DFT results

HSE06 predicts that SnSrS2 (Cm) (using the SrSnSe2 cell parameters) has a mean nearest-neighbor separation of 2.724 angstrom and a ⟨dNN⟩ (S site, 6-fold coordination) of 3.117 angstrom.
HSE06 predicts that MoPt2-type Pt2W (4 GPa) has an atomic volume of 14.8 Å^3/atom.
r²SCAN+D3(BJ) gives TeS2 (C2) (+3.6% biaxial strain in the (100) plane, other dimensions held) a mean nearest-neighbor separation of 2.207 angstrom, a shortest S–neighbor distance in the first coordination shell of 2.076 angstrom and a maximum distance from S to its first-shell neighbors of 2.076 angstrom.
optPBE-vdW gives AlRuCl6 (R-3m) (remark: not the ground state) a total magnetic moment per atom of 0.00 μB/atom.
PBEsol predicts that TaRu4Ti3 (Pmmm) has a DOS near EF (about ±0.2 eV) of 0.438 states/eV per atom, an arithmetic mean of the Voigt and Reuss shear moduli of 112.9 GPa, an E_Hill of 293.6 GPa, a Poisson's ratio (Voigt–Reuss–Hill average) of 0.300, a polycrystalline longitudinal sound velocity of 6.148 km s⁻¹ and a vt (polycrystal) of 3.288 km s⁻¹.
optB88-vdW gives Ga4N2PAs (I-42m) a lowest zone-center optical phonon frequency (negative if imaginary) of 118.7 cm^-1.
PBEsol predicts that Tl3YAc2Te6 (C2/m) (ε_biax = -1% in the (010) plane) (remark: without LO-TO splitting) has a maximum zone-center phonon frequency (no LO-TO splitting) of 142 cm^-1.
r2SCAN predicts that SnGe5N8 (F-43m) (ε_biax = +1.6% in the (001) plane) has an atomic volume of 10.6 Å^3/atom.